| formula | symmetry | system | theory | remark | result |
|---|---|---|---|---|---|
| Ta(NMe2)5 adsorbed on Si(100)-(2×1), with one NH2 and one H on each dimer, and every NH2 on the same side of the row | - | coverage 0.85 per nm², intact | rev-vdW-DF2//r2SCAN+rVV10 | not checked against measurements | binding energy to the surface (negative if bound) -0.62 eV |
| ZrN | Fm-3m | unsupported (100) film with a thickness of 1.37 nm, made, 6 atomic layers | r²SCAN | - | optimized spacing between layers 1 and 2, counted from the top surface 2.259 Å; optimized spacing between layers 2 and 3, counted from the top surface 2.299 Å; optimized spacing between layers 3 and 4, counted from the top surface 2.282 Å |
| GaAs | F-43m | silicon on the arsenic sublattice at the As-core 30° Shockley partial dislocation, Burgers vector 1/6⟨112⟩, line along ⟨110⟩, glide plane (111), core structure: glide set, with its core atoms paired along the line, one defect per 16.0 Å of line | HSE06 on r2SCAN geometries | not checked against measurements | stable q (core site, E_F − E_V = E_g/2) -1 e; stable q (bulk site, E_F − E_V = E_g/2) -1 e |
| the reaction AlI4* → AlI3* + I* on Al-terminated θ-CuAl2(001) | - | - | RPBE//rev-vdW-DF2 | an adsorbate has partly split | E_a from the adsorbed reactant 0.08 eV |
| (0001)-oriented wurtzite-type Al0.75Sc0.25N between Ti-terminated TiB2(0001) electrodes at zero bias | - | 8 cation planes thick, ordered alloy with zigzag chains of the rarer cation, AlB2-type TiB2 strained to fit the film, abrupt single-domain model | RPBE on r2SCAN+rVV10 geometries | the same calculation in r2SCAN+rVV10 missed its lab check; the electrode is strained by up to 6.8%; includes any change in the interface's bonding | Φ_n(P away from electrode) − Φ_n(P toward electrode) -0.41 eV |
| Cu | Fm-3m | (111) cleavage through a layer of substitutional Cr on Cu sites, 4.52 Cr per nm² or 1 per 4 primitive cells of the plane, neutral cell, cut between atomic planes 2.06 Å apart | r²SCAN | not checked against measurements | change in rigid work of separation per Cr atom relative to the pure crystal -0.01 eV; σ_max of the rigid traction–separation curve 22.1 GPa; relative change in peak traction with respect to the pure crystal -0.8 % |
| bare (0001) face of cobalt | - | reaction MoO2Br2 → MoO2Br* + Br*, 0.84 nm² cell | rev-vdW-DF2//r2SCAN+rVV10 | r2SCAN+rVV10 missed its lab check on barriers; the adsorbed molecule has a nearly broken bond | activation barrier relative to the adsorbed state -0.12 eV |
| *AlHF2 → *AlF2 + *H on the Al/Ir-terminated IrAl(110) facet | - | - | harmonic transition-state theory on RPBE//rev-vdW-DF2 | - | log10 k_b (s⁻¹ per site, unit coverages) at 300 °C 11.6; base-10 logarithm of the reactive sticking coefficient at 300 °C 0.0 |
| α-quartz SiO2 | P3221 | Ir on Si's site, charge 0, spin 3/2, about C1 symmetry, nucleus: O with 1 Si at 1.62 Å and 1 Ir at 1.86 Å, 1.86 Å from the atom with the most spin, mean of 2 alike | HSE06 | - | smallest-magnitude principal value of the ¹⁷O hyperfine tensor -5.74 MHz; ¹⁷O A-tensor eigenvalue of intermediate magnitude 6.23 MHz; oxygen-17 hyperfine interaction tensor eigenvalue farthest from zero -22.1 MHz; core correction A_1c to the ¹⁷O Fermi-contact hyperfine coupling 10.4 MHz |
| Mg-doped layered hexagonal ZnO (50% of cation sites, layers held flat) | - | clamped to the wurtzite phase's (0001) plane at +2% biaxial strain, one quasi-random Zn24Mg24O48 cell | HSE06 on r2SCAN+rVV10 geometries | not checked against measurements | ΔE relative to the wurtzite film 101.7 meV per formula unit |
| gaseous SiN | - | name: silicon mononitride | PBE0-D3(BJ)//ωB97X-D3(BJ) | not checked against measurements | vertical ionization energy 10.18 eV; electron affinity at the fixed neutral geometry 2.80 eV; vertical detachment energy (VDE) of the anion 2.78 eV |
| a-InGaZnO (In:Ga:Zn = 10:1:1) | - | O atom (bonded to 4 In at 2.09 to 2.30 Å), defect-free, quenched sample 3 | HSE06 on r2SCAN geometries | such values missed their lab check; a learned potential made the glass | ¹⁷O quadrupole coupling C_Q (eQV_zz/h) -2.99 MHz |
| the aqueous equilibrium [GeF4(OH)(H2O)]⁻ ⇌ [GeF4(OH)2]²⁻ + H⁺ | - | - | ωB97M-V/SMD//B3LYP-D4 with no outer waters and a literature proton hydration energy | this method missed its lab check; the method's mean absolute error on like measurements is 4.1 log units | acid dissociation exponent at 25 °C 5.7; Δ_rG° at 25 °C 32.3 kJ/mol |
| OH-terminated amorphous HfO2 (6.7 OH nm⁻²) | - | reaction O-H* + WCl5 → O-WCl4* + HCl, 1.19 nm² cell | HSE06-D3(BJ)//r2SCAN+rVV10 | r2SCAN+rVV10 missed its lab check on barriers; a higher saddle may lie on the way; one patch of a glass that a learned potential made; other bonds change too; the saddle may be that of another motion | ΔE_TS (vs. separated reactants) -2.45 eV |
| H2S on the (0001) face of hydroxylated hexagonal La2O3 with 10.0 OH/nm² | - | coverage 0.83 per nm², intact | r2SCAN+rVV10 | one of several forms of this termination; the surface is metastable, as it has a lower form; at best metastable, as a reacted form is lower in r2SCAN+rVV10 | shortest S_ads–La_surf bond distance 3.58 Å; shortest hydrogen bond donated by the adsorbate's S-H group, H···O distance 1.97 Å; largest adsorption-induced change in S-H bond length 0.032 Å |
| homogeneous gas-phase ligand metathesis NbI5 + SiH3N(CH3)2 → Nb(N(CH3)2)I4 + SiH3I | - | - | r2SCAN-D4//ωB97X-D3(BJ) | not checked against measurements | singlet TS enthalpy relative to isolated reactants (T = 298 K) 58.2 kJ/mol |
| ZrO2 in the polar orthorhombic Pca2_1 structure doped with Si at 3.12% of cation sites and containing uncompensated O vacancies at 1.56% of O sites | - | stress-free, one quasi-random Zr31SiO63 cell, single domain, axis 1 the long one and 3 along the polarization as counted from fluorite | HSE06 | not checked against measurements | C44 82 GPa; C55 72 GPa; C66 108 GPa |
| reaction Ti(CH3CH(CH3)OH)N* → TiN* + CH3CH(CH3)OH* on N/Ti-terminated TiN(100) | - | - | RPBE//rev-vdW-DF2 | - | E_a from the adsorbed reactant 0.62 eV |
| reaction HCl* → Cl* + H* on Ni/Si-terminated NiSi(111) precovered with 3.5 Cl per nm² | - | 1.16 nm² cell | optB88-vdW//rev-vdW-DF2 | not checked against measurements; the layer rearranges into a higher form than its reference, and a lower one may exist | reaction energy at infinite separation of the adsorbed species -0.86 eV |
| amorphous In-Ga-Zn oxide (In:Ga:Zn = 1:3:6) | - | O atom (bonded to 1 In and 2 Ga; 3.78 Å from the defect) at interstitial H (charge +1; as a hydroxyl; nearest metals Zn at 2.4 Å, Zn at 2.5 Å, Zn at 2.5 Å, Zn at 2.6 Å and Ga at 2.8 Å) | HSE06 on r2SCAN geometries | such values missed their lab check; a learned potential made the glass | ¹⁷O quadrupole coupling C_Q (eQV_zz/h) 5.61 MHz |
| β-Si3N4 | P63/m | complex of Si-site Hf and Si-site Mg, charge 0, C1 symmetry, local vibrational mode: the highest of 4, mostly of atoms other than the defect's Mg | r²SCAN | - | change in harmonic vibrational frequency upon ¹⁵N labeling of one ¹⁴N located 1.90 Å from the Mg of the defect -25.1 cm-1 |
| gaseous Se(tBu)Cl | - | name: (tert-butyl)chloroselenium | binary-encounter-Bethe (BEB) theory on Hartree-Fock orbitals with an ωB97M-V threshold | not checked against measurements | total EI cross section (10 eV) 0.388 Å²; total EI cross section (12 eV) 1.01 Å²; total EI cross section (15 eV) 2.63 Å²; total EI cross section (20 eV) 6.58 Å²; total EI cross section (30 eV) 12.2 Å²; total EI cross section (50 eV) 16.8 Å² |
| transition state of the gas-phase reaction Ru(C2H5)Cp(CO)2 + Si(OH)(NH2)3 → Ru(OSi(NH2)3)Cp(CO)2 + C2H6 | - | singlet path; second reactant: a molecular model of a silanol on nitride; surface modeled: silicon nitride | ωB97X-D3(BJ) | - | imaginary-mode wavenumber (magnitude) 1122 cm-1; length of the extra ruthenium-hydrogen bond connecting the two reaction partners 1.86 Å; Mayer bond index of the additional Ru–H bond joining the two reactants 0.19; net Hirshfeld charge on the first reactant moiety 0.25 e |
| amorphous indium-zinc oxide (5:1 In:Zn) | - | O atom (bonded to 1 In and 3 Zn; 2.91 Å from the defect) at interstitial H (charge +1; as a hydroxyl; nearest metals Zn at 2.2 Å, In at 2.5 Å, In at 2.5 Å, Zn at 2.7 Å and In at 2.8 Å) | r²SCAN | not checked against measurements; a learned potential made the glass; without the cell's charged background, about 0.2 eV higher per unit of positive charge; with the core hole its sign may differ | initial-state ΔBE(O 1s) vs. the O mean in the defect-free film -0.04 eV; defect-induced initial-state shift in the O 1s binding energy of the same atom 0.24 eV |
| dissociation of an isolated CHClBr2 molecule into CClBr2 and H⁻ upon capture of a free electron | - | - | PBE0-D3(BJ)//ωB97X-D3(BJ) | not checked against measurements | thermochemical threshold E_th(0 K) 3.18 eV |
| pristine (001) facet of C54-type TiSi2 | - | Cl atom (bonded to Si, and to Ti of the surface; Cl-Si 2.45 Å, Cl-surface Ti 2.42 Å; one of 2 alike) of intact adsorbed Si2Cl6, coverage 0.64 per nm² | r2SCAN ΔSCF on r2SCAN+rVV10 geometries | its lab check passed, but had no case like this; the thin slab distorts; the surface is metastable, as it has a lower form; partly dissociated, with a bond stretched by over 18%; at best metastable, as a reacted form is lower; a bond of the surface opens | Cl 2p3/2 BE (vs. E_F, one-point calibration to experiment) 198.90 eV |
| gas-phase reaction SiMe2Cl2 + NH3 → SiMeCl2(NH2) + CH4 | - | - | transition-state theory on ωB97M-V//PBE0-D3(BJ) | not checked against measurements; the barrier from the reactants' complex may be much higher | log10 of the pseudo-first-order rate coefficient (s⁻¹) at 200 °C under 100 Pa of the co-reactant -19.6; log10 of the pseudo-first-order rate coefficient (s⁻¹) at 300 °C under 100 Pa of the co-reactant -15.7; log10 of the pseudo-first-order rate coefficient (s⁻¹) at 400 °C under 100 Pa of the co-reactant -13.0 |
| free-standing (101) slab of polar orthorhombic (Pca21) Hf0.5Zr0.5O2 with 8 cation layers | - | polar axis c, Hf and Zr in alternate planes, with 1 × (Cl⁻ added on the positive face and H⁺ added on the negative face) per 37 Å² cell | r2SCAN+rVV10 | not checked against measurements | cation interlayer distance d_7,8, counted from the positive polar face 1.629 Å |
| CaF2 | Fm-3m | complex of the H interstitial and the H interstitial, in its lowest form at each charge | HSE06 | the pair may not be bound; an unsure charge correction; not checked against measurements | pressure coefficient of the (+2/0) charge transition level with respect to the valence band edge -40 meV/GPa; pressure derivative of the (+2/0) level depth below the conduction-band minimum 116 meV/GPa |
| amorphous Al2O3 with 7.2 OH per nm² | - | reaction Hf(MeCp)2Me2 → Hf(MeCp)2Me* + Me* (Hf(MeCp)2Me2 = dimethylbis(methylcyclopentadienyl)hafnium), 2.22 nm² cell | r2SCAN+rVV10 | one patch of a glass that a learned potential made; the slab has a lower form | partial charge of the reacting Al atom at the transition state from Bader analysis 2.58 e; partial charge of the reacting O atom at the transition state from Bader analysis -1.41 e; partial charge of the reacting Hf atom at the transition state from Bader analysis 2.21 e; partial charge of the reacting C atom at the transition state from Bader analysis -0.62 e |
| amorphous In-Ga-Zn oxide (In:Ga:Zn = 2:1:1) | - | O atom (of a hydroxyl; neighbours Zn at 1.98 Å (which has 5 O), In at 2.06 Å (5 O); H at 0.985 Å; 0.98 Å from the defect) at interstitial H (charge +1; as a hydroxyl; nearest metals Zn at 2.5 Å, In at 2.5 Å, In at 2.6 Å, Ga at 2.7 Å and In at 3.1 Å) | HSE06 on r2SCAN geometries | such values missed their lab check; a learned potential made the glass; the sign means little, as η is near 1 | ¹⁷O quadrupole coupling C_Q (eQV_zz/h) 5.62 MHz; electric field gradient asymmetry parameter 0.80 |
| Ga2O3 (amorphous) | - | Ga atom (bonded to 5 O; 3.14 Å from the defect) at interstitial H (charge -1; as H on metal; nearest metals Ga at 1.5 Å, Ga at 2.7 Å, Ga at 2.9 Å, Ga at 3.1 Å and Ga at 3.4 Å) | LAK on r2SCAN geometries | such values missed their lab check; a learned potential made the glass; usually not the lowest form at this charge | ⁷¹Ga QCC (C_Q) -6.5 MHz |